Calculated properties

With DD-RSH-CAM, as a correction to r²SCAN, we obtain for orthorhombic Li₂Cs₂SeS(001) surface (Pmma) an E_vac − E_VBM (DD-RSH-CAM, lowest-energy surface) of 3.11 eV and an E_vac − E_CBM (DD-RSH-CAM) of -1.29 eV.
With DD-RSH-CAM, as a correction to r²SCAN, we obtain for monoclinic AlSrGeN₃(010) surface (Cc) an E_vac − E_VBM (DD-RSH-CAM, lowest-energy surface) of 5.53 eV and an E_vac − E_CBM (DD-RSH-CAM) of 0.63 eV.
With DD-RSH-CAM, as a correction to r²SCAN, we obtain for β-germanium(IV) nitride(112̄0) surface an E_vac − E_VBM (DD-RSH-CAM, lowest-energy surface) of 7.51 eV and an E_vac − E_CBM (DD-RSH-CAM) of 3.05 eV.
With DD-RSH-CAM, as a correction to r²SCAN, we obtain for the (11-20) surface of Rb3K9SiTe3F10 (R32) an E_vac − E_VBM (DD-RSH-CAM, lowest-energy surface) of 3.68 eV and an E_vac − E_CBM (DD-RSH-CAM) of -1.13 eV.